First-principles data

Q: What does r2SCAN+D3(BJ) give for a neutral Ca vacancy (site 2 of 3) in Ca5VO6 (C2/m) (36-atom cell) (remark: not the ground state)?
A: The net spin magnetisation per cell is 7 μB and the maximum site-projected spin moment is 2.408 μB.

Task: estimate the r²SCAN result for Br$_{I}$ (3-fold site) in orthorhombic EuI$_2$ (Pbca) (sublattice concentration 1/16).
Answer: net spin magnetisation per cell 56 μB and maximum site-projected spin moment 6.614 μB

Q: What does DFT-LDA give for Mo$_{P}$ in orthorhombic Cu$_2$AgPS$_4$ (Pmn2$_1$) (sublattice concentration 1/4)?
A: The net spin magnetisation per cell is 1 μB and the maximum site-projected spin moment is 0.620 μB.

Task: estimate the TM result for a vanadium atom occupying a tin lattice site in tetragonal SnSr$_2$O$_4$ (P4$_2$/ncm) (sublattice concentration 1/4).
Answer: net spin magnetisation per cell 1 μB and maximum site-projected spin moment 0.925 μB

Task: estimate the DFT-LDA result for Sb$_{Mg}$ in cubic TiMg$_6$O$_8$ (Fm-3m) (sublattice concentration 1/24) (remark: doubtful).
Answer: net spin magnetisation per cell 0.999 μB

Q: What does GGA-PBEsol give for As$_{Se}$ (site 3 of 3) in trigonal La$_2$Cs$_2$SSe$_3$ (P3m1) (sublattice concentration 1/12)?
A: The net spin magnetisation per cell is 1 μB and the maximum site-projected spin moment is 0.496 μB.

Task: estimate the PBEsol+D3(BJ) result for Li$_{i}^{×}$ in LiF (cell size N$_{atoms}$ = 32).
Answer: net spin magnetisation per cell 1 μB and maximum site-projected spin moment 0.068 μB

Task: estimate the r2SCAN+rVV10 result for Fe$_{Ga}$ in rhombohedral GaS (R-3m) (sublattice concentration 1/14).
Answer: net spin magnetisation per cell 5 μB and maximum site-projected spin moment 3.616 μB

Task: estimate the r²SCAN result for Ce$_{Ca}$ in davemaoite (CaSiO$_3$) (Pm-3m) (sublattice concentration 1/8) (remark: doubtful).
Answer: net spin magnetisation per cell 1.447 μB and maximum site-projected spin moment 1.250 μB

Q: What does rVV10 give for Sb substituting for Pb in HPb2PF10 (P-1) (1 in 4)?
A: The net spin magnetisation per cell is 1 μB.

Task: estimate the TM result for V$_{Al}^{×}$ (site 3 of 3) in trigonal Al$_3$Ga$_3$P$_4$As$_2$ (P3m1) (cell size N$_{atoms}$ = 48) (remark: doubtful: the moment doesn't fit the electron count, so bands are partly filled on this k-mesh).
Answer: net spin magnetisation per cell 1.222 μB and maximum site-projected spin moment 0.256 μB

Task: estimate the r²SCAN result for H$_{i}^{×}$ in orthorhombic AgCs$_2$Cl$_3$ (Pnma) (cell size N$_{atoms}$ = 48).
Answer: net spin magnetisation per cell 1 μB and maximum site-projected spin moment 0.252 μB

Task: estimate the r²SCAN result for V$_{F}^{×}$ (next to 1 Cl and 5 Cs) in tetragonal Cs$_2$BrClF$_2$ (I4mm) (cell size N$_{atoms}$ = 30).
Answer: net spin magnetisation per cell 1 μB and maximum site-projected spin moment 0.555 μB

Task: estimate the GGA-PBEsol result for V$_{Ba}^{×}$ in tetragonal Fe$_2$SrBaO$_6$ (P4/mmm) (cell size N$_{atoms}$ = 40) (remark: doubtful: two programs disagree under PBEsol).
Answer: net spin magnetisation per cell 27.62 μB

Q: What does r2SCAN+rVV10 give for Zr substituting for Al (13-fold site) in Fe3Al2Si3 (P-1) (1 in 8) (remark: doubtful)?
A: The net spin magnetisation per cell is 1 μB and the maximum site-projected spin moment is 1.044 μB.

Task: estimate the DFT-LDA result for Bi substituting for Te in K2TeBr4I2 (I4/m) (1 in 4) (remark: doubtful).
Answer: net spin magnetisation per cell 0.019 μB and maximum site-projected spin moment 0.002 μB

Task: estimate the r²SCAN result for Fe$_{Mn}$ in orthorhombic MnLiCs$_2$O$_4$ (Cmc2$_1$) (sublattice concentration 1/4).
Answer: net spin magnetisation per cell 9 μB and maximum site-projected spin moment 2.183 μB

Q: What does DFT-LDA give for V$_{In}^{×}$ (site 1 of 4) in monoclinic Ga$_2$In$_4$P$_5$As (Cm) (cell size N$_{atoms}$ = 36) (remark: doubtful: the moment doesn't fit the electron count, so bands are partly filled on this k-mesh)?
A: The net spin magnetisation per cell is 0.889 μB and the maximum site-projected spin moment is 0.507 μB.

Task: estimate the optB88-vdW result for Nb substituting for Mg (site 2 of 2) in Mg2SiO4 (P-3m1) (1 in 12).
Answer: net spin magnetisation per cell 3.001 μB and maximum site-projected spin moment 2.055 μB

Q: What does r²SCAN give for P$_{O}$ (site 1 of 2) in rhombohedral PbBi$_2$CdO$_6$ (R3) (sublattice concentration 1/24)?
A: The net spin magnetisation per cell is 1 μB and the maximum site-projected spin moment is 0.335 μB.

Task: estimate the r²SCAN result for Ni$_{Ge}$ in beta-Ge$_3$N$_4$ (sublattice concentration 1/18).
Answer: net spin magnetisation per cell 4 μB and maximum site-projected spin moment 1.851 μB

Task: estimate the WC result for Fe substituting for Zn in wurtzite ZnTe (P63mc) (25% Fe) (remark: doubtful: the moment doesn't fit the electron count, so bands are partly filled on this k-mesh).
Answer: net spin magnetisation per cell 3.643 μB and maximum site-projected spin moment 3.138 μB

Task: estimate the DFT-LDA result for Au$_{Mg}$ in tetragonal HfMgN$_2$ (I4$_1$/amd) (sublattice concentration 1/8) (remark: doubtful).
Answer: net spin magnetisation per cell 0.296 μB and maximum site-projected spin moment 0.102 μB

Q: What does GGA-PBEsol give for V$_{Si}^{×}$ in trigonal Ba$_3$Fe$_3$Si$_2$TaO$_{14}$ (P321) (cell size N$_{atoms}$ = 46) (remark: not the ground state)?
A: The net spin magnetisation per cell is 28 μB and the maximum site-projected spin moment is 3.698 μB.

Q: What does GGA-PBEsol give for a vanadium atom occupying an antimony lattice site in rhombohedral SnSb$_2$Te$_4$ (R-3m) (sublattice concentration 1/8) (remark: doubtful)?
A: The net spin magnetisation per cell is 2.001 μB.

Q: What does HSE give for Co$_{Ni}$ in monoclinic NiFeSe$_4$ (C2/m) (sublattice concentration 1/6)?
A: The net spin magnetisation per cell is 12.99 μB and the maximum site-projected spin moment is 2.787 μB.

Task: estimate the r2SCAN+rVV10 result for Cr substituting for Ga in alpha-AgGaO2 (R-3m) (1 in 7).
Answer: net spin magnetisation per cell 3 μB and maximum site-projected spin moment 2.875 μB

Task: estimate the optB88-vdW result for Au$_{Ni}$ (next to 12 Ni) in rhombohedral Cu$_2$Ni$_3$Ru$_2$ (R-3m) (x_Au = 16.7%) (remark: doubtful).
Answer: net spin magnetisation per cell 1.881 μB

Q: What does GGA-PBEsol give for Ir$_{V}$ in monoclinic VLuO$_4$ (C2/c) (sublattice concentration 1/4)?
A: The net spin magnetisation per cell is 2 μB and the maximum site-projected spin moment is 1.029 μB.

Q: What does GGA-PBEsol give for a neutral Na vacancy in Na6OTe2 (P-3m1) (27-atom cell) (remark: doubtful: the moment doesn't fit the electron count, so bands are partly filled on this k-mesh)?
A: The net spin magnetisation per cell is 0.835 μB and the maximum site-projected spin moment is 0.165 μB.

Q: What does GGA-PBEsol give for a neutral As interstitial in In6PAs2Sb3 (Cm) (24-atom cell) (remark: doubtful: it relaxed to a cell whose proportions differ from the given one's by over 8%)?
A: The net spin magnetisation per cell is 0.223 μB and the maximum site-projected spin moment is 0.051 μB.

Task: estimate the DFT-LDA result for Sn substituting for Bi in FeBi2 (I4/mcm) (1 in 16) (remark: doubtful).
Answer: net spin magnetisation per cell 17.05 μB